First-principles data

We ran r²SCAN on In5N2P2As (space group R3m) ((0001) plane strained biaxially by +2.4%, remaining dimensions unchanged) and found that its lowest zone-centre optic mode frequency (negative when imaginary) is 36.41 cm^-1.
When Pt2Cu3 (space group R-3m) is calculated with MACE-MPA-0 (machine-learned potential), the lowest zone-centre optic mode frequency (negative when imaginary) is 44.78 cm^-1.
We ran SevenNet-0 (machine-learned potential) on PtTe (space group R3m) and found that its lowest zone-centre optic mode frequency (negative when imaginary) is 36.14 cm^-1.
We ran r²SCAN on wurtzite AlN (+2.25% shear, axes [0001] and [1-100]) and found that its lowest zone-centre optic mode frequency (negative when imaginary) is 249.6 cm^-1, its mean κ_lat (T = 300 K) is 332.2 W/mK, its phonon thermal conductivity κph in the plane normal to c at 300 K is 345.8 W/mK, its lattice thermal conductivity κL along c at 300 K is 305.1 W/mK and its mean κ_lat of the monoisotopic crystal at T = 300 K is 332.6 W/mK. In the lab, unstrained AlN (P63mc) shows a thermal conductivity of 170 W/(m K) (packaging ceramic) and a thermal conductivity of 285 W/(m K) (300 K). In the lab, unstrained AlN (hexagonal, P63mc) shows a thermal conductivity of 285 W/(m K).
We ran GGA-PBEsol on Be4SeTe3 (space group P-4m2) and found that its lowest zone-centre optic mode frequency (negative when imaginary) is 75.99 cm^-1, its average ε∞ is 7.270, its mean κ_lat (T = 300 K) is 44.93 W/mK, its phonon thermal conductivity κph in the plane normal to c at 300 K is 49.27 W/mK, its lattice thermal conductivity κL along c at 300 K is 36.26 W/mK and its mean κ_lat of the monoisotopic crystal at T = 300 K is 66.30 W/mK.
We ran PET-MAD-S 1.6 (machine-learned potential) on PdV3N (space group Pm-3m) and found that its lowest zone-centre optic mode frequency (negative when imaginary) is 180.8 cm^-1.
We ran GGA-PBEsol on TiHf3O8 (space group Immm) and found that its lowest zone-centre optic mode frequency (negative when imaginary) is 52.31 cm^-1, its average ε∞ is 5.475 and its long-wavelength refractive index n∞ averaged over polarisation directions is 2.340.
We ran rVV10 on PtZrSSe3 (space group P3m1) (under biaxial strain of +2.25% in the (0001) plane) and found that its lowest zone-centre optic mode frequency (negative when imaginary) is 28.15 cm^-1.
When GaPSSe3 (space group P1) (using the GaAsSSe3 cell parameters) is calculated with PBE0, the lowest zone-centre optic mode frequency (negative when imaginary) is 54.36 cm^-1.
When RuNb2Ti2 (space group I4/mmm) is calculated with HSE, the lowest zone-centre optic mode frequency (negative when imaginary) is 90.14 cm^-1.
When Zr2N2Se (space group P6_3/mmc) (under biaxial strain of +1% in the (0001) plane) is calculated with PET-OMAD-S+D3(BJ) (machine-learned potential), the lowest zone-centre optic mode frequency (negative when imaginary) is 77.62 cm^-1.
We ran r²SCAN on Cu2ZnSnSe4 (space group I-42m) and found that its lowest zone-centre optic mode frequency (negative when imaginary) is 59.18 cm^-1.
We ran GGA-PBEsol on GaCuPdIr (space group F-43m) (under biaxial strain of -1% in the (001) plane) and found that its lowest zone-centre optic mode frequency (negative when imaginary) is 141.0 cm^-1.
We ran GFN1-xTB (tight binding) on rock salt InP (space group Fm-3m) (under biaxial strain of +1% in the (110) plane) and found that its lowest zone-centre optic mode frequency (negative when imaginary) is 215.5 cm^-1.
We ran r2SCAN+D3(BJ) on Te2O3F2 (space group P-1) (+1% biaxial strain in the (001) plane) and found that its lowest zone-centre optic mode frequency (negative when imaginary) is 76.17 cm^-1.
We ran SevenNet-0 (machine-learned potential) on LaSrPS (space group R3m) and found that its lowest zone-centre optic mode frequency (negative when imaginary) is 78.16 cm^-1.